First-principles data

ordered W0.5Mo0.5Se0.5Te1.5 (P3m1, #156), I dopant on a Te site (site 2 of 3), 1 in 12 by rev-vdW-DF2 => substitution energy 0.67 eV
ordered In2Te1.5S1.5 (P1, #1) by r2SCANh => calculated band gap 1.86 eV
SnPtTe4 (C2/m, #12), (100) surface plane, 21.9 Å film by r2SCAN => work function 4.62 eV
CoAgAl4 (R-3m) by PBE => lowest optical phonon at the zone centre (negative if imaginary) 90.69 cm⁻¹